compound, symmetry, functional, "abs. cross section per particle volume (small sphere in water, 400–700 nm) [μm²/μm³]", "abs. cross section per particle volume (small sphere in water, 700–1350 nm) [μm²/μm³]"
As2AuCa2Pd, P-6m2, DFT-r2SCAN, 17, 9.0
SrNi6Ga12, R-3m, DFT-r2SCAN, 12, 3.3
SrRhO3, I4/mcm, DFT-r2SCAN, 28, 7.9
Cu7Ga, Fm-3m, DFT-r2SCAN, 24, 1.4
Hf4PdGa, I422, DFT-r2SCAN, 18, 4.3
AuSiTe, Pnma, r2SCAN+rVV10, 19, 6.9
GePd2, I4/mmm, DFT-r2SCAN, 25, 4.8
AgMg2Nd, Fm-3m, DFT-r2SCAN, 21, 7.2
AlCHf2Sc, P4/mmm, DFT-r2SCAN, 7.4, 3.6
Ca2MgRh4As3, P-4m2, DFT-r2SCAN, 22, 5.6
CaSc3Fe, Pm-3m, DFT-r2SCAN, 18, 6.2
Sc2Pt3Cu2, C2/m, DFT-r2SCAN, 19, 5.5
Ba2YIrO6, Fm-3m, DFT-r2SCAN, 9.4, 1.1
BaHg, Pm-3m, DFT-r2SCAN, 46, 6.8
Ba2GaSn2, C2/m, DFT-r2SCAN, 12, 4.3
AgAu5Zn8, I-4, DFT-r2SCAN, 10, 2.3
Pd5Zn2Al, Pbam, DFT-r2SCAN, 20, 3.5
AlCaZn, Imm2, DFT-r2SCAN, 18, 4.8
Al6Ga2Ni, P-62m, DFT-r2SCAN, 6.3, 2.3
C2CuHf4In, P-6m2, DFT-r2SCAN, 17, 6.1
Ag2Al2Zn7, C2/m, DFT-r2SCAN, 7.1, 2.4
Br8KRuTl2, P2/m, r2SCAN+rVV10, 9.3, 10
CuPd3S, P21, DFT-r2SCAN, 20, 4.6
Ag8BiSe6, R-3, DFT-r2SCAN, 8.7, 1.3